First-principles data

iridium silicide Ir$_2$Si (space group Pnma), Cu$_{Si}$ defect, 12.5% Cu doping by r2SCAN+SOC => DOS near E$_F$ (about ±0.4 eV) 0.511 states/eV per atom
hafnium tantalum vanadium carbide HfTa$_3$V$_4$C$_8$ (space group Pm), Va$_{C}^{×}$ defect (site 7 of 8), 32-atom host supercell by HSE => DOS near E$_F$ (about ±0.4 eV) 0.330 states/eV per atom
cobalt hafnium silicide Co$_2$Hf$_3$Si$_4$ (space group C2/m) by HSE => DOS near E$_F$ (about ±0.4 eV) 0.376 states/eV per atom
MAX-phase GaV$_2$C, Au$_{Ga}$ defect, 1/8 substitution by HSE => DOS near E$_F$ (about ±0.4 eV) 0.409 states/eV per atom
CaCu$_6$Al$_6$ intermetallic (space group C2/m), Al$_{Cu}^{×}$ defect (site 1 of 2), 26-atom host supercell by GGA-PBEsol => DOS near E$_F$ (about ±0.4 eV) 0.257 states/eV per atom
Ti$_8$N$_3$O (space group C2/m), P$_{N}$ defect (site 1 of 2), 1/9 substitution by r²SCAN => DOS near E$_F$ (about ±0.4 eV) 0.639 states/eV per atom
CaAu$_2$Al intermetallic (space group P6$_3$/mmc), Ni$_{Au}$ defect, 6.25% Ni doping by r²SCAN => DOS near E$_F$ (about ±0.4 eV) 0.386 states/eV per atom
TiMo3S2Te6 (space group P3m1), Bi substituting for Te (site 1 of 6), 1 in 24 by OFR2 => DOS near E$_F$ (about ±0.4 eV) 0.298 states/eV per atom
InBi intermetallic (space group P4/nmm), Li$_{In}$ defect, 1/16 substitution by HSE => DOS near E$_F$ (about ±0.4 eV) 0.309 states/eV per atom
Ru4Zn2GaGe (space group P4/mmm), Si substituting for Ge, 1 in 4 by HISS => DOS near E$_F$ (about ±0.4 eV) 0.742 states/eV per atom
titanium molybdenum ruthenium nitride Ti$_3$Mo$_4$RuN$_8$ (space group Cm), Vac$_{Mo}^{×}$ defect (site 3 of 4), 32-atom host supercell by SCAN+rVV10 => DOS near E$_F$ (about ±0.4 eV) 0.330 states/eV per atom
Mg3PdAl3Ge2 (space group P-62m) by HISS => DOS near E$_F$ (about ±0.4 eV) 0.183 states/eV per atom
ZrNb$_3$Fe$_8$ intermetallic (space group R3m), Mo$_{Zr}$ defect, 1/4 substitution by r²SCAN => DOS near E$_F$ (about ±0.4 eV) 0.844 states/eV per atom, spin polarization near the Fermi level 22.61 %, total spin magnetic moment of the cell 68.67 Bohr magnetons, largest atomic spin magnetic moment 2.556 Bohr magnetons
yttrium platinum nickel germanide Y$_2$Pt$_3$NiGe$_4$ (space group C222), La$_{Y}$ defect, 1/6 substitution by optB88-vdW (remark: doubtful: the cell isn't fully relaxed) => DOS near E$_F$ (about ±0.4 eV) 0.564 states/eV per atom
NiCuSn2 (space group P-3m1) by DFT-LDA => DOS near E$_F$ (about ±0.4 eV) 0.419 states/eV per atom
Mo$_3$NbC$_2$N$_2$ (space group P$\bar{6}$m2), Vac$_{Mo}^{×}$ defect (next to 6 C), 32-atom host supercell by r2SCAN+D3(BJ)-ATM => DOS near E$_F$ (about ±0.4 eV) 0.341 states/eV per atom
CaScZn4 (space group F-43m) by GGA-PBEsol => DOS near E$_F$ (about ±0.4 eV) 0.557 states/eV per atom
Ca4FeNi2C5 (space group C2/m) by DFT-LDA (remark: not the ground state) => DOS near E$_F$ (about ±0.4 eV) 0.459 states/eV per atom, spin polarization near the Fermi level -50.09 %, largest atomic spin magnetic moment 1.923 Bohr magnetons
SrAg2Zn (space group R-3m) by r²SCAN => DOS near E$_F$ (about ±0.4 eV) 0.399 states/eV per atom
zirconium rhodium copper silicide ZrRhCuSi$_2$ (space group I$\bar{4}$m2) by GGA-PBEsol => DOS near E$_F$ (about ±0.4 eV) 0.479 states/eV per atom
CaY2HfP4 (space group P2/m) by r2SCAN+SOC => DOS near E$_F$ (about ±0.4 eV) 0.126 states/eV per atom
Pt$_2$Pd$_8$Bi intermetallic (space group P$\bar{1}$), Vac$_{Pt}^{×}$ defect, 33-atom host supercell by GGA-PBEsol => DOS near E$_F$ (about ±0.4 eV) 1.208 states/eV per atom
Mg3Zn2Sn (space group P4/mmm), neutral Zn-on-Sn antisite, 54-atom cell by HSE => DOS near E$_F$ (about ±0.4 eV) 0.308 states/eV per atom
silver gallium selenide AgGa$_2$Se$_4$ (space group I$\bar{4}$), Zn$_{Ga}$ defect (site 2 of 2), 1/10 substitution by HSE (remark: doubtful: it relaxed to a cell whose proportions differ from the given one's by over 8%) => DOS near E$_F$ (about ±0.4 eV) 0.486 states/eV per atom